Simulation summary

According to PBEsol, the neutral point defect Cd<sub>i</sub> in Cd<sub>2</sub>OS [Pnma] (periodic cell with 32 atoms) (remark: doubtful) has a net spin moment of the cell of 0.136 μB and a largest spin moment on one atom of 0.021 μB.
According to rMS-RPBEl, the (001) surface of Ti2MoGe6 [C222] (20.1 Å film) has a work function of 3.8 eV.
According to SOGGA11, the point defect La<sub>Sc</sub> in ScAgZn<sub>2</sub> [Fm-3m] (sublattice concentration 1/8) has a density of states within about 0.4 eV of the Fermi level of 0.461 states/eV per atom.
According to PBEsol, CaRu<sub>2</sub>As<sub>2</sub> [I4/mmm] has an energy of formation of -0.6 eV/atom.
At the r2SCAN level, the neutral point defect v<sub>Ti</sub> (next to 3 N) in Ti<sub>8</sub>N<sub>4</sub>O [P-4m2] (periodic cell with 26 atoms) shows a density of states within about 0.4 eV of the Fermi level of 0.561 states/eV per atom.
At the LAK level, the (110) surface of Ag2GeSiS4 [Pmn21] (10.3 Å film) shows an electron affinity of 3.3 eV.
At the GAM level, Ga<sub>2</sub>Al<sub>2</sub>PSb<sub>2</sub>As [Pmm2] (remark: doubtful: the gap is so narrow that the bands may be inverted) shows a hole mass (harmonic mean over directions) of 0.110 m_e.
At the PBEsol level, the neutral point defect Ni<sub>Ge</sub> (next to 3 Co and 7 Ni) in CoNiGe [Pmc2<sub>1</sub>] (periodic cell with 24 atoms) shows a mean outward shift of the defect site's first shell of neighbours of -0.010 Å and a largest shift of a host atom of 0.135 Å.
At the PBEsol level, the (101) surface plane of Y<sub>5</sub>CuGa<sub>4</sub> [P4/mmm] (film thickness 13.7 Å) shows a work function of 3.6 eV.
According to MS1, the (110) surface plane of calcium silicon nitride [I-42d] (film thickness 9.2 Å) has an ionization energy of 4.4 eV.
At the rev-vdW-DF2 level, YRh<sub>2</sub>GaSi [P4/nmm] shows a density of states within about 0.4 eV of the Fermi level of 0.576 states/eV per atom.
At the TM level, Rb<sub>2</sub>PdN<sub>2</sub>O<sub>4</sub>Cl<sub>2</sub> [Cmce] shows a theoretical widest gap near the Fermi level of 2.146 eV and a theoretical gap between filled and empty levels of 2.146 eV.